DFT results

Within DFT-r2SCAN, CsNi<sub>16</sub>Al<sub>10</sub>Te<sub>2</sub> (#123) is found to have a formation enthalpy of -0.56 eV atom⁻¹.

KPtCuC<sub>4</sub> (#67) was studied in r²SCAN+rVV10, where its density equals 4.90 g/cm³, its atomisation energy per atom equals 6.02 eV atom⁻¹ and its total density of states (TDOS) at E<sub>F</sub> equals 0.296 per eV per atom.